Computed values

Calculations on Ca4Pt3 (R-3m) with HSEsol yield a density of states within about 0.4 eV of the Fermi energy of 0.292 states/eV per atom.

With HSE06, we obtain for a Mo-on-Ta substitution (site 3 of 3) in Ta3WO6 (R3) (1 in 12) (remark: doubtful: the cells may differ in a second way, such as a distortion that only some of them made, so their differences needn't come from the stated change) a density of states within about 0.4 eV of the Fermi energy of 0.171 states/eV per atom.

Calculations on a neutral O vacancy (2-fold site) in Al2O3 (Cm) (30-atom cell, O-rich) with HSE06 (remark: doubtful: it includes the strain energy of another functional's geometry) yield a defect formation enthalpy ΔHf of 5.77 eV.

With TASK, we obtain for RuCo2PtSi2 (P4mm) a magnetization M of 0.34 Bohr magnetons per atom.

With r2SCAN+D3(BJ)+SOC, we obtain for BaPtGa3(100) surface (I4mm) (13.4 Å film) a calculated bandgap energy of 0.00 eV.

Calculations on ordered AgGaS0.5Se1.5 (C2) with r2SCAN yield a formation energy per atom of -0.56 eV per atom.

Calculations on FrAlPo2 (C2/c) with HLE16 yield a harmonic mean of the directional hole effective masses of 1.309 m0.

Calculations on ordered PbS0.2Se0.4Te0.4(010) surface (Immm) (9.3 Å film) with HSE06 yield an IP of 4.66 eV.

Calculations on a Sb-on-W substitution (site 1 of 2) in NbW3Se8 (Imm2) (1 in 6) with HISS yield a density of states within about 0.4 eV of the Fermi energy of 0.118 states/eV per atom.

With PBEsol, we obtain for a (100) film of BaNi2Si (about 10 Å thick) a density of states within about 0.2 eV of the Fermi energy of 0.594 states/eV per atom.

With r2SCAN, we obtain for the (110) surface of Mg3TiNi4 (P4/mmm) (6.3 Å film) a workfunction of 4.14 eV.

With HSE06, we obtain for a neutral Al-on-Zr antisite in Zr2AlN (R-3m) (52-atom cell) a density of states within about 0.4 eV of the Fermi energy of 0.313 states/eV per atom.

Calculations on a neutral Ir vacancy (site 1 of 2) in Mg2Ir3Zn3 (Amm2) (24-atom cell) with r2SCAN yield an average nearest-neighbor outward relaxation at the defect site of 0.001 Å and a maximum atomic displacement in the host lattice of 0.125 Å.

With PBEsol, we obtain for a neutral vanadium vacancy (next to 2 Pd and 12 V) in V7Pd (I4/mmm) (32-atom cell, V-rich) a defect formation enthalpy ΔHf of 2.87 eV.

Calculations on a sheet of ordered Hf0.8Ti0.2S0.2Se1.8 with rSCAN yield an IP of 5.95 eV.

With PBEsol, we obtain for a neutral Al vacancy (site 4 of 5) in GaAl5N6 (Amm2) (48-atom cell) an average nearest-neighbor outward relaxation at the defect site of 0.103 Å and a maximum atomic displacement in the host lattice of 0.314 Å.

Calculations on InAl2P2Sb(100) surface (I-4m2) (8.2 Å film) with HSE06 yield a mean distance to the closest neighbouring atom of 2.441 Å, a z_max − z_min of the slab's atomic positions of 6.762 Å and a shortest nearest-neighbor distance of 2.333 Å.

Calculations on a neutral Zr vacancy (site 1 of 2) in Hf2Zr2NbS10 (P3m1) (45-atom cell) with rVV10 (remark: doubtful: the cells may differ in a second way, such as a distortion that only some of them made, so their differences needn't come from the stated change) yield a density of states within about 0.4 eV of the Fermi energy of 0.167 states/eV per atom.

With PBEsol+DMFT, we obtain for a Mo-on-Cr substitution (9-fold site) in Cr2As (P4/nmm) (1 in 16) a maximum PM-phase persistent d-shell moment of 3.627 μB and a maximum equal-time d-shell moment of 3.859 μB.

Calculations on a sheet of Zr2Sn3S7Se3 (Cm) (2 layers) with LDA yield a cleaving energy of 0.24 J m-2.

With r2SCAN, we obtain for Zn6Se5Te(10-10) surface (P31m) (18.1 Å film) an IP of 5.80 eV.

Calculations on a neutral Hf vacancy in Hf2AlN (R-3m) (28-atom cell, from the pure elements) with optB88-vdW (remark: doubtful: it includes the strain energy of another functional's geometry) yield a defect formation enthalpy ΔHf of 2.44 eV.

With optB86b-vdW, we obtain for Ba2TaRuO6 (P4/mmm) a density of states within about 0.4 eV of the Fermi energy of 0.283 states/eV per atom and a largest on-site spin moment of 0.000 μB.

With HSE12s, we obtain for Sc2ZnN(001) surface (Cmcm) (13.3 Å film) a density of states within about 0.2 eV of the Fermi energy of 0.527 states/eV per atom.